Calculated properties

## GaIn3Te2S2 in No. 8
evGW@r2SCAN results
calculated band gap: 1.58 eV

## CdPb4S3Se2 in No. 107
HSEsol results
calculated band gap: 0.59 eV

## SnGdN in No. 129, under an applied pressure of 1 GPa
HSEsol results
calculated band gap: 0.00 eV

## Co2ScYMg in No. 119
HSE06 results
calculated band gap: 0.00 eV

## CGe2Si7 in No. 160
LDA results
calculated band gap: 0.00 eV

## Al7P4Sb3 in No. 160
vdW-DF-cx results
calculated band gap: 0.23 eV

## ZnCdTe2 in No. 25
HSE06 results
calculated band gap: 1.73 eV

## RhVSb in No. 216, under an applied pressure of 7.5 GPa
HSE06 results
calculated band gap: 0.00 eV

## GaCo4Nb in No. 216
HSE06 results
calculated band gap: 0.00 eV

## NaBeSb in P4/nmm, on the lattice of NaBeAs
r2SCANh results
calculated band gap: 1.09 eV

## InBN2 in No. 115, ε_[001] = +1.5%, uniaxial
mBEEF results
calculated band gap: 1.01 eV

## Cd2MgS2Se in No. 119, +2.4% biaxial strain in (001), no Poisson relaxation
r2SCAN0 results
calculated band gap: 3.21 eV

## MgK2GeSe4 in No. 121, +3.6% biaxial strain in (110), no Poisson relaxation
RS-DDH results
calculated band gap: 3.45 eV

## MoTa2Nb in No. 216, at the lattice parameters of NbW2Mo
HSE06 results
calculated band gap: 0.00 eV

## AgLiBeGeS4 in No. 82
r2SCAN+rVV10 results
calculated band gap: 1.64 eV

## GaInPAs in No. 156
PBEsol results
remark: doubtful: the gap is so narrow that the bands may be crossed or inverted
calculated band gap: 0.02 eV

## AgYNa2I6 in No. 146
HSE06 results
calculated band gap: 4.15 eV

## Y2SiTe in No. 123
TM results
calculated band gap: 0.00 eV

## Pd2GeSi in No. 99
HSE06 results
calculated band gap: 0.00 eV

## CaCd2Sb2 in P-3m1, at 6 GPa
vdW-DF-cx results
calculated band gap: 0.37 eV

## NaRbH2Cl4 in No. 97
PBEsol+D3(BJ) results
calculated band gap: 5.17 eV

## MnCuYGe2 in No. 119, ε_[110] = -1.5%, uniaxial
HSE06 results
calculated band gap: 0.00 eV

## AlSc2K3Sb3H3 in No. 146, at the lattice parameters of Rb3Sc2AlSb3H3
HSE06 results
calculated band gap: 2.19 eV

## ZnSiS3 in No. 148
r2SCAN results
calculated band gap: 2.25 eV